According to ωB97M-V//ωB97X-D3(BJ), the dissociation of gaseous TeO2Cl2⁺ into isomerized TeO2Cl⁺ and atomic Cl (remark: not checked against measurements) has a dissociation energy at 0 K of 0.57 eV.
At the ωB97M-V//ωB97X-D3(BJ) level, the gas-phase dissociation GeH2(NHMe2)⁺ → GeH(NHMe2)⁺ + H (remark: not checked against measurements) shows a dissociation energy at 0 K of 1.94 eV.
At the ωB97M-V//ωB97X-D3(BJ) level, the gas-phase dissociation MoO2(OMe)⁻ → MoO(OMe) + O⁻ (remark: not checked against measurements) shows a dissociation energy at 0 K of 6.60 eV.
According to ωB97M-V//ωB97X-D3(BJ), gas-phase fragmentation of the RuH(CO)3⁻ anion to RuH(CO)2⁻ and neutral CO (remark: not checked against measurements; unsure, as CCSD(T) disagrees) has a dissociation energy at 0 K of 1.92 eV.